Simulation summary

Q: What does LDA give for CuS (copper(II) sulphide) (space group No. 186)?
A: The density of states within about 0.4 eV of the Fermi level is 0.713 states/eV per atom.